## monoclinic GaMg2Ge(0 1 0) (P21/m), slab thickness = 4.0 Å
AM05 results
remark: doubtful: it includes the strain energy of another functional's geometry
surface energy: 0.7 J/m²

## monoclinic HgCd2S3 (Cm), copper incorporated on the cadmium sublattice (Cu_Cd) (site 4 of 4), 1 out of 12
Hartree-Fock results
remark: doubtful
calculated widest gap near the Fermi level: 7.878 eV
calculated gap between filled and empty levels: 7.878 eV

## Hf3Ta2S3Se7 (P3m1), As substituting for S (site 2 of 3), 1 in 9
r2SCAN+D3(BJ) results
density of states within about 0.4 eV of the Fermi level: 0.331 states/eV per atom

## In2Al3PAs4 (R3m), Ga substituting for In (site 2 of 2), 1 in 8
vdW-DF3-opt1 results
remark: doubtful: it includes the strain energy of another functional's geometry
substitution energy: -0.4 eV

## tetragonal InLaO(1 0 0) (P4/nmm), slab thickness = 6.1 Å
PBEsol results
work function: 2.9 eV

## orthorhombic NiCrSrP2 (F222)
PBEsol results
volume: 17 Å³ per atom

## trigonal Cs3As2Cl9 (P-3m1), rubidium incorporated on the cesium sublattice (Rb_Cs) (site 2 of 2), 1 out of 6
PBEsol results
substitution energy: 0.2 eV

## tetragonal SnCdCu2Te4 (I-42m)
r2SCANh results
calculated gap between filled and empty levels: 0.680 eV

## orthorhombic Nb2SrKO6 (Cmmm), sulfur incorporated on the oxygen sublattice (S_O) (site 2 of 2), 1 out of 18
SevenNet-0 (machine-learned potential) results
substitution energy: 3.4 eV

## rhombohedral CuCo7 (R-3m), iron incorporated on the cobalt sublattice (Fe_Co) (site 4 of 4), with 14.3% iron
r2SCAN results
lattice constant a: 2.489 Å
lattice constant c: 49.35 Å
mean distance from the doped site to its 12 nearest neighbours: 2.527 Å
change in volume per atom: 1.333 %

## monoclinic Fe2Tb2CSi2(0 1 0) (C2/m), slab thickness = 7.8 Å
PBEsol results
density of states within about 0.2 eV of the Fermi level: 2.430 states/eV per atom
spin polarisation near the Fermi level: -68.29 %
largest spin moment on one atom: 5.910 μB

## tetragonal CuNi4(1 1 0) (I4/m), slab thickness = 3.9 Å
r2SCAN results
remark: doubtful: it includes the strain energy of another functional's geometry
surface energy: 2.6 J/m²

## orthorhombic BiAuCs2 (Cmcm), antimony incorporated on the bismuth sublattice (Sb_Bi), 1 out of 8
PBEsol results
substitution energy: -0.3 eV

## Ca2Al3Si4 (P21), neutral Al vacancy (7-fold site), 36-atom cell
HSE06 results
density of states within about 0.4 eV of the Fermi level: 0.274 states/eV per atom

## kagome FeGe, beryllium incorporated on the germanium sublattice (Be_Ge) (site 2 of 2), 1 out of 18
PBEsol results
lattice constant a: 4.883 Å
lattice constant c: 3.969 Å
mean distance from the doped site to its 6 nearest neighbours: 2.411 Å
change in volume per atom: -0.742 %

## CdCl2-type CdBr2, 2D slab, number of layers: 2
HSE06@PBE results
calculated smallest direct gap: 4.175 eV
experimental value: bulk CdBr2 (R-3m): band gap 4.5 eV

## rhombohedral Al4Ir3 (R-3m), neutral aluminum vacancy (V_Al) (11-fold site), 28 atoms per supercell
r2SCAN results
density of states within about 0.4 eV of the Fermi level: 0.386 states/eV per atom

## hexagonal Hf4C2AsTe(11-20) (P-6m2), slab thickness = 3.4 Å
rev-vdW-DF2 results
work function: 4.4 eV

## monoclinic SnBaS3 (C2/m)
WC results
hole mass (harmonic mean over directions): 1.145 m_e
highest zone-centre vibration of the computed cell: 368.8 cm⁻¹

## hexagonal Hf5Ge3 (P63/mcm), indium incorporated on the hafnium sublattice (In_Hf) (8-fold site), 1 out of 20
HSE06 results
density of states within about 0.4 eV of the Fermi level: 0.388 states/eV per atom

## trigonal NbHfCN (P3m1)
r2SCAN results
density of states within about 0.4 eV of the Fermi level: 0.317 states/eV per atom

## L21 AlCo2Ta, zirconium incorporated on the tantalum sublattice (Zr_Ta), 1 out of 8
LDA results
density of states within about 0.4 eV of the Fermi level: 0.764 states/eV per atom
spin polarisation near the Fermi level: -1.58 %
net spin moment of the cell: 11.57 μB
largest spin moment on one atom: 0.754 μB

## hexagonal CsPo (P63/mmc)
PBEsol results
volume: 53 Å³ per atom

## tetragonal IrTiSr (P4/nmm)
PBEsol+DMFT results
calculated band gap: 0.0 eV

## cubic Ca2Sn (Fm-3m), (311) surface, 11.3 Å film
BEEF-vdW results
work function: 3.4 eV

## rhombohedral AlGa7P2As6 (R3m), silicon incorporated on the gallium sublattice (Si_Ga) (site 6 of 7), 1 out of 21
SevenNet-0+D3(BJ) (machine-learned potential) results
substitution energy: 0.5 eV

## hexagonal Mo2STe3 (P-6m2), iron incorporated on the molybdenum sublattice (Fe_Mo) (site 1 of 3), 1 out of 12
rVV10 results
largest spin moment on one atom: 1.570 μB

## orthorhombic AgCu2Co7 (Amm2)
PET-OMat-S (machine-learned potential) results
bulk modulus: 160 GPa

## TaZn7 (Fm-3m), neutral Zn vacancy (next to 2 Ta and 10 Zn), 32-atom cell, Ta-rich
r2SCAN+rVV10 results
remark: doubtful
defect formation energy: 0.3 eV

## MgHgZn2Se4 (I-42m)
PBEsol results
energy of formation: -0.7 eV per atom

## rhombohedral SnSi4Ge5 (R3m), neutral germanium vacancy (V_Ge) (site 2 of 5), 30-atom cell, chemical potentials of the pure elements
optB88-vdW results
remark: doubtful: it includes the strain energy of another functional's geometry
defect formation energy: 2.0 eV

## RhMnHf2, slab cut parallel to the (110) plane, thickness of about 9 Å, with substitution of the outermost Mn by Cu
r2SCAN results
work function: 4.1 eV